DFT results

Formula  System  Functional  Remark  Result
amorphous Al2O3 surface with F at an areal density of 7.2 atoms/nm²  surface Al atom (bonded to F and 3 O; 1.6 Å below the adsorbate-free surface's top heavy atom) beside intact adsorbed HCl, coverage 0.90 per nm²  PBEsol ΔSCF on r²SCAN+rVV10 geometries  its lab check passed, but had no case like this; one small patch, and a learned potential made the glass; the surface is metastable, as it has a lower form; its calibration, in a metal, may not carry over; a bond of the surface opens  core-level Al 2p3/2 binding energy (from the vacuum level of the adsorbate-free surface, calibrated to one measured line) 80.78 eV
adsorbate-free Al (111) facet  surface Al atom (bonded to 6 Al, and to Cl of the adsorbate; 0.4 Å above the adsorbate-free surface's top heavy atom) beside intact adsorbed MoO2Cl2, coverage 0.91 per nm²  RPBE ΔSCF on r²SCAN+rVV10 geometries  its lab check passed, but had no case like this; partly dissociated, with a bond stretched by over 18%; at best metastable, as a reacted form is lower  core-level Al 2p3/2 binding energy (from the Fermi level, calibrated to one measured line) 73.14 eV; core-level Al 2p3/2 binding-energy shift (relative to the substrate's own line) 0.49 eV
bare NiAl (110) substrate  surface Al atom (bonded to 6 Ni and 3 Al, and to N of the adsorbate; 0.1 Å above the adsorbate-free surface's top heavy atom) beside intact adsorbed benzotriazole, coverage 1.08 per nm²  RPBE ΔSCF on r²SCAN+rVV10 geometries  its lab check passed, but had no case like this; its calibration, in a metal, may not carry over  core-level Al 2p3/2 binding energy (from the Fermi level, calibrated to one measured line) 72.86 eV
(101) surface of α-cristobalite SiO2 with a single-silanol density of 4.9 nm⁻²  Al atom (in C9H23Al2O2; bonded to 2 O and C, and to O of the surface) of the adsorbed product of the step O-SiMe3* + [AlMe2(OiPr)]2 → O-Al2Me3(OiPr)2* + SiMe4 (earlier: SiMe3(NMe2) binds at O-H and loses NMe2 as HNMe2), coverage 0.61 per nm²  r²SCAN ΔSCF on r²SCAN+rVV10 geometries  its lab check passed, but had no case like this; its calibration, in a metal, may not carry over; the product may have lower forms  core-level Al 2p3/2 binding energy (from the vacuum level of the adsorbate-free surface, calibrated to one measured line) 79.50 eV
bare RuAl (110) substrate  surface Al atom (bonded to 6 Ru and 3 Al, and to O of the adsorbate; level with the adsorbate-free surface's top heavy atom) beside reacted HCOOH (split into CHO2 (on Al and Ru) and H (on Ru)), coverage 1.00 per nm²  PBEsol ΔSCF on r²SCAN+rVV10 geometries  its lab check passed, but had no case like this; its calibration, in a metal, may not carry over; other products may be lower  core-level Al 2p3/2 binding energy (from the Fermi level, calibrated to one measured line) 72.36 eV
bare AlN (10-10) substrate  surface Al atom (bonded to 3 N, and to N of the adsorbate; 0.1 Å above the adsorbate-free surface's top heavy atom) beside the adsorbed product of the step SiMe3(NMe2) → SiMe3* + NMe2*, coverage 1.08 per nm²  PBEsol ΔSCF on r²SCAN+rVV10 geometries  its lab check passed, but had no case like this; its calibration, in a metal, may not carry over; the product may have lower forms  core-level Al 2p3/2 binding energy (from the vacuum level of the adsorbate-free surface, calibrated to one measured line) 77.79 eV
Si(100)-p(2×2) (clean, buckled dimers)  Al atom (bonded to 3 Cl, and to Si of the surface) of intact adsorbed AlCl3, coverage 0.85 per nm²  PBEsol ΔSCF on r²SCAN+rVV10 geometries  its lab check passed, but had no case like this; its calibration, in a metal, may not carry over  core-level Al 2p3/2 binding energy (from the vacuum level of the adsorbate-free surface, calibrated to one measured line) 79.72 eV